Simulation summary

Formula & Space group & Case & Method & Result \\
\hline
NbNiPd & Pmmm & 1/1 SL & WC & DOS within ~0.4 eV of EF 0.714 states/eV per atom \\
TaNb2In & P2/c & 2 + 2 superlattice & r2SCAN & heat of formation 0.17 eV per atom \\
ZrNiAuAl & P-3m1 & - & PET-OMat-S (machine-learned potential) & bulk elastic modulus 138 GPa \\
Hf4Au2AlIn & P4/mmm & 1/1 SL & r2SCAN & density 13.44 g cm⁻³; average nearest-neighbor distance 2.973 Å; cell parameter a 4.296 Å; unit cell dimension c 8.366 Å; average distance from Al to its 12 nearest neighbors 2.980 Å; average distance from In to its 12 nearest neighbors 3.043 Å \\